First-principles data

With HSE06 on r2SCAN+rVV10 geometries, we obtain for monoclinic (P21/c) HfO2 with Ti on 12.5% of the cation sites (clamped to the polar phase's (111) plane at -2% biaxial strain, in its own lowest orientation, one quasi-random Hf28Ti4O64 cell) (remark: not checked against measurements; the monoclinic phase is strongly distorted) an E_HOMO − E_HOMO(polar Pca2_1 film), anion-aligned of -0.15 eV and a conduction band edge relative to that of the polar Pca21 film, with levels aligned at the anions of -0.02 eV.